| Crystal | Symmetry | Case | Theory | Remark | Lattice thermal conductivity at 300 K (1e21 defects/cm³) [W/(m K)] |
|---|---|---|---|---|---|
| ZnInGaO4 | R3m, no. 160 | As-on-O substitution (As_{O}), direction-averaged, neutral defects on Ga1Zn3-coordinated oxygen sites of the ordered structure, 1 unpaired spin each | r2SCAN + T-matrix and Boltzmann transport | this method missed its lab check; leaves out scattering by the defect's spin or reorientation; rough, as it's largely extrapolated to long waves; the real, disordered material conducts heat much less well | 6.04 |